Simulation summary

monoclinic ordered In0.5Ga0.5N(010) (space group #8) (6.8 Å thick film) was studied in r2SCAN meta-GGA (remark: doubtful: it includes the strain energy of another functional's geometry), where its specific surface energy equals 1.53 J/m2. The (0001) surface of hcp Ir (space group P63/mmc) (11.1 Å film) was studied in MEAM (force field), where its specific surface energy equals 2.75 J/m2.